Simulation summary

With DFT-HSE06, we obtain for Zn$_2$Ti$_3$Hf (space group P4mm) (remark: doubtful: it includes the strain energy of another functional's geometry) an energy of formation of -0.16 eV/atom. Calculations on Pt2CuIn (space group I4/mmm) with DFT-HSE06 (remark: doubtful: it includes the strain energy of another functional's geometry) yield an energy of formation of -0.54 eV/atom. With PET-OMat-S (machine-learned potential), we obtain for Ni2As (space group P4/nmm) an energy of formation of -0.22 eV/atom. Calculations on Zn$_4$HgSeTe$_4$ (space group Cm) with DFT-HSE06 yield an energy of formation of -0.58 eV/atom. With PBEsol+D3(BJ), we obtain for Ga$_2$In$_3$AsSb$_4$ (space group R3m) an energy of formation of -0.03 eV/atom. Calculations on Cu$_5$Ge (space group C2/m) with PET-OMat-S (machine-learned potential) yield an energy of formation of 0.00 eV/atom. Calculations on InCu$_5$P (space group P4/mmm) with DFT-PBEsol yield an energy of formation of -0.03 eV/atom. Calculations on GaZnTaGe (space group I$\bar{4}$m2) with DFT-PBEsol yield an energy of formation of -0.11 eV/atom. Calculations on B2Al4P5As (space group P3m1) with DFT-PBEsol yield an energy of formation of -0.23 eV/atom. With DFT-r2SCAN, we obtain for FeMn$_2$ (space group C2/c) an energy of formation of 0.51 eV/atom. Calculations on Al$_2$CuNi (space group P$\bar{6}$m2) with DFT-HSE06 yield an energy of formation of -0.34 eV/atom. Calculations on In2GaBP4 (space group Pmm2) with DFT-HSE06 (remark: doubtful: it includes the strain energy of another functional's geometry) yield an energy of formation of -0.18 eV/atom. With MACE-MPA-0 (machine-learned potential), we obtain for WC-type hafnium monosulfide an energy of formation of -1.44 eV/atom. Calculations on TlLiGeF$_6$ (space group P312) with PET-MAD-S 1.6 (machine-learned potential) yield an energy of formation of -2.72 eV/atom. Calculations on SrBaSi$_4$ (space group Immm) with DFT-PBEsol yield an energy of formation of -0.40 eV/atom. Calculations on Zn$_3$MgCd$_2$S$_6$ (space group P1) with DFT (LDA) (remark: doubtful: it includes the strain energy of another functional's geometry) yield an energy of formation of -0.98 eV/atom. Calculations on Rb$_3$CsH$_4$Se$_4$ (space group P1) with DFT-HSE06 yield an energy of formation of -0.78 eV/atom. Calculations on InPd$_2$Au (space group P4/mmm) with PET-OMAD-S (machine-learned potential) yield an energy of formation of -0.45 eV/atom. With r²SCAN+rVV10, we obtain for LaRu2B2 (space group Fddd) an energy of formation of -0.58 eV/atom. Calculations on Tl$_4$CdP$_4$S (space group R3m) with DFT-r2SCAN yield an energy of formation of -0.03 eV/atom. With DFT-r2SCAN, we obtain for Zn$_3$MgNi$_6$W$_2$ (space group I4mm) an energy of formation of -0.12 eV/atom. With optB86b-vdW, we obtain for HgAg$_2$LaSi (space group I4mm) (remark: doubtful: it includes the strain energy of another functional's geometry) an energy of formation of -0.33 eV/atom. With BEEF-vdW, we obtain for Ga2GeSe (space group I-42d) an energy of formation of -0.31 eV/atom. With RPA@r²SCAN, we obtain for K$_2$H$_6$PbO$_6$ (space group R$\bar{3}$) an energy of formation of -1.25 eV/atom. With SevenNet-0 (machine-learned potential), we obtain for Ta$_2$Nb (space group Fd$\bar{3}$m) an energy of formation of 0.27 eV/atom. Calculations on Al$_5$Ir (space group I4/mcm) with WC (remark: doubtful: it includes the strain energy of another functional's geometry) yield an energy of formation of -0.45 eV/atom. Calculations on RuTiTe (space group F$\bar{4}$3m) with WC yield an energy of formation of -0.52 eV/atom. Calculations on Nb$_4$SiGe$_3$Se$_4$ (space group I$\bar{4}$2m) with DFT (LDA) (remark: doubtful: it includes the strain energy of another functional's geometry) yield an energy of formation of -0.59 eV/atom. With PET-OMAD-S (machine-learned potential), we obtain for Zn$_3$Cd$_2$S$_2$Se$_3$ (space group R3m) an energy of formation of -0.65 eV/atom. With vdW-DF3-opt1, we obtain for Hf2S2SeTe (space group P3m1) an energy of formation of -1.41 eV/atom. With r²SCAN+D3(BJ), we obtain for ZnSn$_3$O$_4$ (space group Amm2) an energy of formation of -1.34 eV/atom. With RPA@PBEsol, we obtain for Co$_2$YP$_2$ (space group I4/mmm) (remark: doubtful: it includes the strain energy of another functional's geometry) an energy of formation of -0.98 eV/atom.